First-principles data

[transition-state theory on HSE06-D3(BJ)//r²SCAN+rVV10] amorphous SiO₂ with 4.1×10¹⁴ OH/cm², reaction O-H* + Ru(EtCp)2 → O-Ru(EtCp)* + EtCpH (Ru(EtCp)2 = bis(ethylcyclopentadienyl)ruthenium) at a full inhibitor layer of pivalic acid (bound by tBuCOOH + OH* → C5H9O2* + H2O; 2.8 per nm²), cell footprint 1.45 nm², gas pressure set to 10 Pa (remark: not checked against measurements; one patch of a glass that a learned potential made; the slab has a lower form; with estimated vibrations): kB T² d ln k/dT for the reaction from the adsorbed state at 250 °C = 3.54 eV, decadic logarithm of the rate coefficient in s⁻¹ for reaction out of the adsorbed state at 250 °C = -23.1, common logarithm of the rate coefficient for the reverse process (per second) at 250 °C = 6.4, log10 of the reactive sticking probability at 250 °C = -36.1